First-principles data

With r2SCAN, we obtain for YRhAl (P-62m, hexagonal) an interband ε2 (3 eV) of 14 and an interband ε2 (5 eV) of 7.6.
Calculations on WPd12Zn3 (P4/mmm, tetragonal) with r2SCAN yield an interband ε2 (0.5 eV) of 82, an interband ε2 (0.75 eV) of 81, an interband ε2 (1 eV) of 52, an interband ε2 (1.25 eV) of 40, an interband ε2 (1.5 eV) of 45 and an interband ε2 (2 eV) of 22.
Calculations on CaCo2Ga2B (P4/mmm, tetragonal) with r2SCAN yield an interband ε2 (0.5 eV) of 36, an interband ε2 (0.75 eV) of 35, an interband ε2 (1 eV) of 35, an interband ε2 (1.25 eV) of 19, an interband ε2 (1.5 eV) of 14 and an interband ε2 (2 eV) of 11.
With r2SCAN, we obtain for ScPd8Sn2 (Immm, orthorhombic) an interband ε2 (3 eV) of 12 and an interband ε2 (5 eV) of 6.0.
With r2SCAN, we obtain for Sr2Ru12P7 (P-6, hexagonal) an interband ε2 (3 eV) of 16 and an interband ε2 (5 eV) of 7.9.
Calculations on Ca2RhAu3Ga4 (P-4m2) with r2SCAN yield an interband ε2 (3 eV) of 7.9 and an interband ε2 (5 eV) of 5.9.
Calculations on Ta4Nb3Mo4 (C2/m) with r2SCAN yield an interband ε2 (3 eV) of 20 and an interband ε2 (5 eV) of 19.
With r2SCAN+U, we obtain for Sr3Fe2ZrO9 (P-3m1, trigonal) an interband ε2 (3 eV) of 4.3 and an interband ε2 (5 eV) of 1.4.
Calculations on TiNb2Au (P4/mmm) with r2SCAN yield an interband ε2 (3 eV) of 17 and an interband ε2 (5 eV) of 7.1.
With r2SCAN, we obtain for Y4MgRu2Ag (R-3m, rhombohedral) an interband ε2 (3 eV) of 11 and an interband ε2 (5 eV) of 7.0.
Calculations on Y4Ni11In20 (C2/m, monoclinic) with r2SCAN yield an interband ε2 (0.5 eV) of 75, an interband ε2 (0.75 eV) of 46, an interband ε2 (1 eV) of 35, an interband ε2 (1.25 eV) of 26, an interband ε2 (1.5 eV) of 24 and an interband ε2 (2 eV) of 20.
Calculations on ScPtGe (P63mc, hexagonal) with r2SCAN yield an interband ε2 (3 eV) of 14 and an interband ε2 (5 eV) of 9.7.
Calculations on YPdAgAu (F-43m) with r2SCAN yield an interband ε2 (0.5 eV) of 80, an interband ε2 (0.75 eV) of 98, an interband ε2 (1 eV) of 34, an interband ε2 (1.25 eV) of 15, an interband ε2 (1.5 eV) of 7.4 and an interband ε2 (2 eV) of 2.8.
With r2SCAN, we obtain for CaSiB (P-6m2, hexagonal) an interband ε2 (0.5 eV) of 0.00, an interband ε2 (0.75 eV) of 0.03, an interband ε2 (1 eV) of 0.93, an interband ε2 (1.25 eV) of 4.9, an interband ε2 (1.5 eV) of 7.7 and an interband ε2 (2 eV) of 4.1.
Calculations on Ba2Pd2Si (Fdd2, orthorhombic) with r2SCAN yield an interband ε2 (3 eV) of 8.5 and an interband ε2 (5 eV) of 6.5.
With r2SCAN, we obtain for Sc3ZnAl3Si2 (P-62m) an interband ε2 (0.5 eV) of 29, an interband ε2 (0.75 eV) of 34, an interband ε2 (1 eV) of 30, an interband ε2 (1.25 eV) of 30, an interband ε2 (1.5 eV) of 26 and an interband ε2 (2 eV) of 24.
With r2SCAN, we obtain for Mg8Ru (I4/mmm, tetragonal) an interband ε2 (0.5 eV) of 83, an interband ε2 (0.75 eV) of 60, an interband ε2 (1 eV) of 40, an interband ε2 (1.25 eV) of 33, an interband ε2 (1.5 eV) of 38 and an interband ε2 (2 eV) of 31.
With r2SCAN, we obtain for La3Cu9Ga2 (Immm, orthorhombic) an interband ε2 (0.5 eV) of 104, an interband ε2 (0.75 eV) of 65, an interband ε2 (1 eV) of 45, an interband ε2 (1.25 eV) of 36, an interband ε2 (1.5 eV) of 28 and an interband ε2 (2 eV) of 17.
Calculations on Au3Bi2Sb (Cmcm, orthorhombic) with r2SCAN+rVV10 yield an interband ε2 (0.5 eV) of 104, an interband ε2 (0.75 eV) of 41, an interband ε2 (1 eV) of 27, an interband ε2 (1.25 eV) of 19, an interband ε2 (1.5 eV) of 14 and an interband ε2 (2 eV) of 14.
With r2SCAN, we obtain for Pt5Cu2Al (Pbam) an interband ε2 (3 eV) of 11 and an interband ε2 (5 eV) of 5.6.
Calculations on Y6SbTe5 (C2/m, monoclinic) with r2SCAN+rVV10 yield an interband ε2 (0.5 eV) of 16, an interband ε2 (0.75 eV) of 4.0, an interband ε2 (1 eV) of 2.2, an interband ε2 (1.25 eV) of 1.8, an interband ε2 (1.5 eV) of 1.7 and an interband ε2 (2 eV) of 2.3.
With r2SCAN, we obtain for NbV2Mo (Pmma, orthorhombic) an interband ε2 (0.5 eV) of 120, an interband ε2 (0.75 eV) of 66, an interband ε2 (1 eV) of 50, an interband ε2 (1.25 eV) of 35, an interband ε2 (1.5 eV) of 32 and an interband ε2 (2 eV) of 27.
With r2SCAN, we obtain for CaCu9Cd2 (P4/mbm, tetragonal) an interband ε2 (3 eV) of 8.2 and an interband ε2 (5 eV) of 4.4.
With r2SCAN+rVV10, we obtain for Ca2LaScSe4 (P2/m, monoclinic) an interband ε2 (0.5 eV) of 2.7, an interband ε2 (0.75 eV) of 3.0, an interband ε2 (1 eV) of 6.4, an interband ε2 (1.25 eV) of 3.5, an interband ε2 (1.5 eV) of 2.2 and an interband ε2 (2 eV) of 1.9.
With r2SCAN, we obtain for ScHfCu4 (P4/mmm) an interband ε2 (3 eV) of 12 and an interband ε2 (5 eV) of 12.
With r2SCAN, we obtain for SrNi2In (R3m, rhombohedral) an interband ε2 (0.5 eV) of 20, an interband ε2 (0.75 eV) of 53, an interband ε2 (1 eV) of 47, an interband ε2 (1.25 eV) of 32, an interband ε2 (1.5 eV) of 22 and an interband ε2 (2 eV) of 15.
With r2SCAN, we obtain for Y3IrAg (Fmmm, orthorhombic) an interband ε2 (0.5 eV) of 76, an interband ε2 (0.75 eV) of 41, an interband ε2 (1 eV) of 32, an interband ε2 (1.25 eV) of 29, an interband ε2 (1.5 eV) of 25 and an interband ε2 (2 eV) of 15.
With r2SCAN, we obtain for CaPd4In6 (P-6m2, hexagonal) an interband ε2 (0.5 eV) of 111, an interband ε2 (0.75 eV) of 77, an interband ε2 (1 eV) of 36, an interband ε2 (1.25 eV) of 29, an interband ε2 (1.5 eV) of 24 and an interband ε2 (2 eV) of 13.
Calculations on SrAg2Ga2 (P4/nmm, tetragonal) with r2SCAN yield an interband ε2 (0.5 eV) of 85, an interband ε2 (0.75 eV) of 38, an interband ε2 (1 eV) of 36, an interband ε2 (1.25 eV) of 27, an interband ε2 (1.5 eV) of 23 and an interband ε2 (2 eV) of 11.
Calculations on YAu4In (Cmmm) with r2SCAN yield an interband ε2 (3 eV) of 11 and an interband ε2 (5 eV) of 5.7.
Calculations on Y8GeSe3S4 (R-3m, rhombohedral) with r2SCAN yield an interband ε2 (3 eV) of 4.5 and an interband ε2 (5 eV) of 5.2.
With r2SCAN, we obtain for Mg2AlB6 (Pbam, orthorhombic) an interband ε2 (3 eV) of 5.6 and an interband ε2 (5 eV) of 9.7.